First-principles data

monoclinic BiIn₂Sb (101) surface (P2/m) by r2SCAN+rVV10 => surface energy 0.44 J/m2
orthorhombic Pt₂FeMn₃ (Cmmm) by r2SCAN => bulk modulus 148 GPa
monoclinic GeRuO₄ (P2₁/m) by r2SCAN => net magnetic moment 0.00 μB/atom
orthorhombic Pt₈CrW₃ (Cmmm) by r2SCAN (remark: the magnetic order is undecided) => largest atomic moment 2.76 μB, magnetisation 0.14 T, size of the spin polarisation at Fermi level 0.00 %, lead of parallel spins over the best other order 0.0 meV per magnetic atom
FeScSe3 (Cmme) by r2SCAN+rVV10 => calculated least direct gap 0.23 eV
orthorhombic Ca₃C₃I₂ (Cmcm) by HSE06 => calculated band gap 1.89 eV
monoclinic ScAs₃S₆ (P2₁/m) by r2SCAN+rVV10 => calculated band gap 0.48 eV
orthorhombic K₄BN₂Cl (Fdd2) by r2SCAN => calculated band gap 1.42 eV
triclinic Cu₂P₂O₇ (P1̄) by r2SCAN+rVV10 => largest atomic moment 0.71 μB, magnetisation 0.00 T, lead of parallel spins over the best other order -15 meV per magnetic atom
hexagonal Ta₉Mn₂S₆ (P6̄2m) by r2SCAN+rVV10 => formation energy -0.77 eV/atom
monoclinic IrCrSi₂ (P2₁/c) by r2SCAN => volume 13.5 Å³/atom
NbWS5 (Pmn21) by r2SCAN+rVV10 => density 5.08 g/cm³, energy above competing phases 32 meV/atom, cohesive energy 5.28 eV/atom, states at Fermi level 0.07 per eV per atom